DFT results

Calculations on a Be-on-O substitution (BeO) in IrO2 [P4_2/mnm, tetragonal] with optB86b-vdW on r²SCAN geometries (remark: not checked against measurements) yield a heat of solution of beryllium (references: bulk Be, O2) of 1.95 eV.

With RPBE on r²SCAN geometries, we obtain for a Rh-on-W substitution (RhW) in WSi2 [I4/mmm, tetragonal] (remark: not checked against measurements; may not be converged with the cell's size) a solution energy of Rh relative to bulk Rh and bulk W of 0.75 eV.

Calculations on an extra In atom in amorphous Ru70Ta30 (relaxed from the largest voids, mean over sites) with RPBE on r²SCAN geometries (remark: not checked against measurements; a learned potential made the glass) yield an E_sol (ref. bulk In) of 0.72 eV.

With optB86b-vdW on r²SCAN geometries, we obtain for a Cr-on-Al substitution (CrAl) in Ni2Al3 [P-3m1, trigonal] (lowest of the nonequivalent sites, elemental-reference or zero-vacancy-energy bounds for the rich limits, equilibrium with other compounds disregarded) (remark: not checked against measurements) a dissolution energy of Cr from bulk Cr (Ni-rich) of 1.10 eV and a dissolution energy of Cr from bulk Cr (Al-rich) of 2.13 eV.

Calculations on a Co-on-Si substitution (CoSi) in NbSi2 [P6_222, hexagonal] (rich limits from the elemental reference phases or the onset of spontaneous vacancy formation, neglecting secondary compound phases) with PBEsol on r²SCAN geometries (remark: not checked against measurements) yield a dissolution energy of Co from bulk Co (Nb-rich) of 0.60 eV and a dissolution energy of Co from bulk Co (Si-rich) of 1.59 eV.

With DD-PBE0 on r²SCAN geometries, we obtain for Ga interstitial in a-La2O3 (charge state +1, EF at midgap, averaged over the lowest-energy site of each cell) (remark: not checked against measurements; a learned potential made the glass; the glass settled further in some cells; charge or spin leaves the guest in some cells; this method may prefer other sites) a solution energy with a gas-phase Ga atom as reference of -2.97 eV.

With PBEsol on r²SCAN geometries, we obtain for a substitutional Si dopant (SiW) in W [Pm-3n, cubic] (energetically preferred site among the inequivalent ones) (remark: not checked against measurements) a solution energy of Si relative to bulk Si of -0.05 eV.

With r2SCAN, we obtain for the bound P–vacancy pair, with the vacancy on the Zr site, in ZrSi2 [Cmcm, orthorhombic] (P coordinated by 2 Si and 5 Zr, one Si displaced from its own site onto the Zr sublattice, vacancy formation energy included, P supplied by PH3 with H2 released, removed Zr referenced to elemental Zr) (remark: not checked against measurements) a solution energy without ZPE correction of 4.23 eV and a solution energy E_sol including zero-point energy of 4.05 eV.

With RPBE on r²SCAN geometries, we obtain for Zr on Si's site in Ti5Si3 [P63/mcm] (remark: not checked against measurements) a solution energy of Zr relative to bulk Zr and bulk Si of 3.96 eV.

With PBEsol on rescaled r²SCAN geometries, we obtain for the P interstitial (P_i) in IrSi [Pnma, orthorhombic] (lowest-energy site, P referenced to gas-phase P2) (remark: not checked against measurements; the lowest interstitial has a host atom off its site, which may take a high barrier to reach; in the undisturbed crystal it would dissolve less, bind to vacancies more strongly and perhaps move faster) a solution energy without ZPE correction of 0.95 eV and a zero-point-corrected dissolution energy (zero-point term from r²SCAN) of 0.99 eV.

With RPBE, we obtain for the S interstitial (S_i) in Ni [Fm-3m, cubic] (ferromagnetic state, most favorable site, S–Ni coordination number 6, S from gaseous S2) (remark: not checked against measurements) a solution energy without ZPE correction of 1.40 eV and a solution energy E_sol including zero-point energy of 1.46 eV.

Calculations on the O interstitial (O_i) in NbN [P-6m2, hexagonal] (O incorporated from H2O with loss of H2, at its preferred site coordinated to 3 Nb and 6 N) with r²SCAN+rVV10 on rescaled r²SCAN geometries (remark: not checked against measurements) yield a solution energy without ZPE correction of 2.56 eV and a zero-point-corrected dissolution energy (zero-point term from r²SCAN) of 2.39 eV.

With RPBE on r²SCAN geometries, we obtain for a K-on-Mo substitution (KMo) in Mo3Si [Pm-3n, cubic] (remark: not checked against measurements) a solution energy of K relative to bulk K and bulk Mo of 6.68 eV.

Calculations on the C interstitial (C_i) in VSi2 [P6_222, hexagonal] (lowest-energy site, C coordinated by 4 Si and 4 V, C referenced to diamond) with RPBE on rescaled r²SCAN geometries (remark: not checked against measurements) yield a solution energy without ZPE correction of 2.73 eV.

With r²SCAN+rVV10 on rescaled r²SCAN geometries, we obtain for interstitial F in Nb2N [P-31m] (most stable site, F taken from HF with release of H2) (remark: not checked against measurements) a solution energy without ZPE correction of 1.87 eV and a zero-point-corrected dissolution energy (zero-point term from r²SCAN) of 1.84 eV.

Calculations on In on N's site in Ta2N [P-31m] (the lowest of the inequivalent sites) with RPBE on r²SCAN geometries (remark: not checked against measurements) yield a heat of solution of indium (references: bulk In, N2) of 9.75 eV.